Calculated properties

| compound | symmetry | functional | volume [Å³ per atom] |
|---|---|---|---|
| Na2MoF5 | C2/c | r2SCAN+U | 14.3 |
| Mg5Pd2Ga5 | C2/m | r2SCAN | 18.0 |